compound  space group  case  functional  remark  result
C₁₂H₈AgN₅O₃  C2  P = 1.5 GPa  r²SCAN+D3(BJ)  doubtful  hole effective mass (harmonic mean over directions) 3.972 m₀
Ag₃HfF₇  Cm  under uniaxial strain of +1.2% in the [100] direction  r2SCAN meta-GGA  doubtful  hole effective mass (harmonic mean over directions) 8.359 m₀
ordered PbMg₀.₅Zn₀.₅Te₂  Pm  -  r2SCAN meta-GGA  -  hole effective mass (harmonic mean over directions) 0.493 m₀
double perovskite Ca₂LaNbO₆  -  uniaxial ε_[001] = +1%, ε_⊥ = 0  r2SCAN meta-GGA  -  hole effective mass (harmonic mean over directions) 3.308 m₀; strain energy 0.631 meV/atom; uniaxial stress (tension positive) 1.813 GPa
C₄H₂₁NO₆  P2₁/m  P = 1 GPa  rVV10  doubtful: two programs disagree under rVV10  hole effective mass (harmonic mean over directions) 4.142 m₀
CsAlTe₂  Ama2  -  TASK  doubtful  hole effective mass (harmonic mean over directions) 1.626 m₀
ordered K₂PtTe₁.₅Se₀.₅  Cm  biaxial ε_∥ = +0.8%, (100) plane  r2SCAN meta-GGA  -  hole effective mass (harmonic mean over directions) 1.425 m₀; strain energy 0.793 meV/atom; average in-plane stress (σ_xx + σ_yy)/2 (tensile > 0) 0.524 GPa
SrCuSeF  P4/nmm  cell parameters taken from SrCuSF  HSEsol  doubtful  hole effective mass (harmonic mean over directions) 0.611 m₀
GeCO4  I-4  -  r2SCAN meta-GGA  doubtful  hole effective mass (harmonic mean over directions) 4.120 m₀
In2Se5  Cc  -2% uniaxial strain along [100]  HLE16  -  hole effective mass (harmonic mean over directions) 1.998 m₀
Rh2O3(II)-type In₂O₃  -  under +3.6% shear between [001] and [010]  r2SCAN meta-GGA  doubtful: two programs disagree under PBEsol  hole effective mass (harmonic mean over directions) 2.458 m₀
ordered Ba₀.₅Ca₀.₅Mg₂P₂  Cmme  -  r2SCAN meta-GGA  -  hole effective mass (harmonic mean over directions) 0.537 m₀